Computed values

| Compound | Symmetry | Theory | Remark | Intrinsic electrical conductivity divided by the relaxation time at 600 K [×10¹⁸ per Ω m s] | Intrinsic electrical conductivity divided by the relaxation time at 900 K [×10¹⁸ per Ω m s] |
|---|---|---|---|---|---|
| Ag₂CdSnS₄ (silver cadmium tin sulfide) | Pc, monoclinic | r2SCAN + spin-orbit coupling | The undoped crystal's own electrons and holes change the coefficient by 10 μV/K or more up to 10¹⁸ per cm³ at 900 K, and the second set's often at heavier doping and lower temperature too. Those values hang on the gap, and on giving electrons and holes the same relaxation time. r2SCAN usually makes a gap too narrow. HSE06 gives these bands a gap of 1.59 eV | 0.00073 | 0.027 |